Simulation summary

Within diffusion Monte Carlo on cohesion (with LDA's fixed nodes), KSi2O3N (P6322) is found to have a DMC cohesive energy of 5.75 eV atom⁻¹.
Within diffusion Monte Carlo on cohesion (with LDA's fixed nodes), Na2SiTeO6 (R3) is found to have a DMC cohesive energy of 4.456 eV atom⁻¹.
Within diffusion Monte Carlo on cohesion (with LDA's fixed nodes), Sr3SiO5 (I4/mcm) is found to have a DMC cohesive energy of 5.89 eV atom⁻¹.
Ba2Sr(BO3)2 (C2/m) was studied in diffusion Monte Carlo on cohesion (with LDA's fixed nodes), where its DMC cohesive energy equals 6.16 eV atom⁻¹.
beta-NaFeO2-type MgSiN2 was studied in diffusion Monte Carlo on cohesion (with LDA's fixed nodes), where its DMC cohesive energy equals 5.38 eV atom⁻¹.
Within diffusion Monte Carlo on cohesion (with LDA's fixed nodes), AlY3O6 (Cmc21) is found to have a DMC cohesive energy of 7.185 eV atom⁻¹.
Al2Ca3O6 (I4/mmm) was studied in diffusion Monte Carlo on cohesion (with LDA's fixed nodes), where its DMC cohesive energy equals 5.91 eV atom⁻¹.
(C5H9N2)(HF2) (P21/m) was studied in diffusion Monte Carlo on cohesion (with LDA's fixed nodes), where its DMC cohesive energy equals 4.28 eV atom⁻¹.
LiSrAsO4 (P61) was studied in diffusion Monte Carlo on cohesion (with LDA's fixed nodes), where its DMC cohesive energy equals 4.88 eV atom⁻¹.
Na2BO3H (Pnma) was studied in diffusion Monte Carlo on cohesion (with LDA's fixed nodes), where its DMC cohesive energy equals 4.73 eV atom⁻¹.
Li5SbO5 (C2/m) was studied in diffusion Monte Carlo on cohesion (with LDA's fixed nodes), where its DMC cohesive energy equals 4.33 eV atom⁻¹.
CaB2C2 (I4/mcm) was studied in diffusion Monte Carlo on cohesion (with LDA's fixed nodes), where its DMC cohesive energy equals 6.24 eV atom⁻¹.
KSrP (Pnma) was studied in diffusion Monte Carlo on cohesion (with LDA's fixed nodes), where its DMC cohesive energy equals 2.85 eV atom⁻¹.
Within diffusion Monte Carlo on cohesion (with LDA's fixed nodes), NaAl(PO4)F (C2/c) is found to have a DMC cohesive energy of 5.50 eV atom⁻¹.
Within diffusion Monte Carlo on cohesion (with LDA's fixed nodes), Ba(BrO3)2 (Fdd2) is found to have a DMC cohesive energy of 2.98 eV atom⁻¹.
Within diffusion Monte Carlo on cohesion (with LDA's fixed nodes), protoenstatite (MgSiO3) is found to have a DMC cohesive energy of 6.07 eV atom⁻¹.
SiPN3 (P21) was studied in diffusion Monte Carlo on cohesion (with LDA's fixed nodes), where its DMC cohesive energy equals 5.309 eV atom⁻¹.
Within diffusion Monte Carlo on cohesion (with LDA's fixed nodes), Ruddlesden-Popper Zr2Ba3S7 (I4/mmm) is found to have a DMC cohesive energy of 5.40 eV atom⁻¹.
Within diffusion Monte Carlo on cohesion (with LDA's fixed nodes), alpha-SeO2 is found to have a DMC cohesive energy of 3.32 eV atom⁻¹.
When KBr (Fm-3m) is measured, the cohesive energy is 142 kcal/mol (six-coordinate structure). KBr (Pm-3m) was studied in diffusion Monte Carlo on cohesion (with LDA's fixed nodes), where its DMC cohesive energy equals 3.15 eV atom⁻¹.
Within diffusion Monte Carlo on cohesion (with LDA's fixed nodes), Sr3Sb2O6 (P-1) is found to have a DMC cohesive energy of 4.89 eV atom⁻¹.
Within diffusion Monte Carlo on cohesion (with LDA's fixed nodes), Ca5Si2N6 (C2/c) is found to have a DMC cohesive energy of 4.96 eV atom⁻¹.
Within diffusion Monte Carlo on cohesion (with LDA's fixed nodes), Sr2NBr (R-3m) is found to have a DMC cohesive energy of 3.91 eV atom⁻¹.
Within diffusion Monte Carlo on cohesion (with LDA's fixed nodes), Al3Ba3N5 (P-1) is found to have a DMC cohesive energy of 4.82 eV atom⁻¹.
Within diffusion Monte Carlo on cohesion (with LDA's fixed nodes), ZrCa6S8 (Fm-3m) is found to have a DMC cohesive energy of 4.98 eV atom⁻¹.
ordered MgTe0.25Se0.75 (I-42m) was studied in diffusion Monte Carlo on cohesion (with LDA's fixed nodes), where its DMC cohesive energy equals 3.45 eV atom⁻¹.
SrLiP (P63/mmc) was studied in diffusion Monte Carlo on cohesion (with LDA's fixed nodes), where its DMC cohesive energy equals 3.37 eV atom⁻¹.
Within diffusion Monte Carlo on cohesion (with LDA's fixed nodes), Ba2Sb2O7 (Imma) is found to have a DMC cohesive energy of 4.96 eV atom⁻¹.
Within diffusion Monte Carlo on cohesion (with LDA's fixed nodes), Be2MgTe3 (Cmc21) is found to have a DMC cohesive energy of 3.28 eV atom⁻¹.
Within diffusion Monte Carlo on cohesion (with LDA's fixed nodes), Sr3B2O6 (R-3c) is found to have a DMC cohesive energy of 6.16 eV atom⁻¹.
Within diffusion Monte Carlo on cohesion (with LDA's fixed nodes), ordered BeTe0.75Se0.25 (P-4m2) is found to have a DMC cohesive energy of 3.53 eV atom⁻¹.
Ca2P2Se6 (P21/c) was studied in diffusion Monte Carlo on cohesion (with LDA's fixed nodes), where its DMC cohesive energy equals 3.63 eV atom⁻¹.